formula & space group & case & theory & E$_{vac}$ − E$_{CBM}$ [eV] \\
\hline
monoclinic AgBO$_{2}$ & C2/c, #15 & (001) face, 3.8 Å film & HSE12 & 2.7 \\
monoclinic ordered Si$_{0.5}$Ge$_{0.5}$ & C2, #5 & (100) face, 3.5 Å film, hydrogen-capped & DFT-r2SCAN & 2.5 \\
trigonal Pb$_{3}$Sn$_{3}$S$_{2}$Se$_{4}$ & P$\bar{3}$m1, #164 & (10$\bar{1}$0) face, 3.6 Å film & DFT-HSE06 & 3.6 \\
triclinic CsTiSeS$_{2}$ & P$\bar{1}$, #2 & (110) face, 3.4 Å film & DFT-r2SCAN & 3.3 \\
tetragonal ordered CdS$_{0.2}$Se$_{0.8}$ & I$\bar{4}$m2, #119 & (100) face, 6.4 Å film & r2SCAN+rVV10 & 4.0 \\
orthorhombic Mg$_{2}$GeO$_{4}$ & Pbam, #55 & (010) face, 18.0 Å film & DFT-r2SCAN & 2.7 \\
double perovskite Ba$_{2}$HoNbO$_{6}$ & - & (110) face, 5.9 Å film & DFT-HSE06 & 2.4 \\
orthorhombic CuSbSe & Pnma, #62 & (010) face, 6.1 Å film & DFT-PBEsol & 4.4 \\
HfSn$_{2}$S$_{2}$Se$_{4}$ & - & neutral selenium vacancy (next to 2 Hf and 1 Sn) in a sheet, 27-atom cell & DFT-r2SCAN & 5.3 \\
tetragonal Ta$_{2}$NbO$_{6}$ & P4$_{2}$/mnm, #136 & (100) face, 9.9 Å film & DFT (LDA) & 5.0 \\
monoclinic MgBi$_{2}$O$_{4}$ & C2/m, #12 & (010) face, 8.4 Å film & DFT (LDA) & 3.4 \\
monoclinic Zr$_{2}$Sn$_{3}$Se$_{10}$ & C2/m, #12 & freestanding sheet, 1 layer & rVV10 & 5.4 \\
orthorhombic LuAlO$_{3}$ & Pnma, #62 & (001) face, 5.1 Å film & DFT-PBEsol & 2.3 \\
α-YSF & - & (100) face, 3.7 Å film & SG4 & 3.2 \\
rhombohedral Na$_{2}$Li$_{2}$SrP$_{2}$ & R$\bar{3}$m, #166 & (11$\bar{2}$0) face, 11.1 Å film & DFT-HSE06 & 2.3 \\
BaBiS2F & P4/nmm & (100) surface, 6.3 Å film & DFT-PBEsol & 4.0 \\
ScGaN2 & R-3m & (10-10) surface, 5.4 Å film & DFT-HSE06 & 2.1 \\
monoclinic GaVO$_{4}$ & C2/m, #12 & (001) face, 18.6 Å film & DFT-r2SCAN & 4.8 \\
monoclinic CaTi$_{2}$WO$_{8}$ & C2/m, #12 & (100) face, 7.0 Å film & DFT-PBEsol & 4.5 \\
rhombohedral ordered Sn$_{0.2}$Ge$_{0.8}$Se$_{0.8}$Te$_{0.2}$ & R3m, #160 & (11$\bar{2}$0) face, 6.0 Å film & HISS & 4.2 \\
trigonal ordered CdS$_{0.5}$Se$_{0.5}$ & P3m1, #156 & (11$\bar{2}$0) face, 4.2 Å film & DFT (LDA) & 3.9 \\
Mg2Pb2SnS5 & R-3m & (11-20) surface, 7.9 Å film & DFT-PBEsol & 3.4 \\
K2GeF6 & Fm-3m & (110) surface, 11.6 Å film & DFT (LDA) & 2.6 \\
orthorhombic CsO$_{4}$I & - & (001) face, 14.4 Å film & HSE03+SOC & 3.8 \\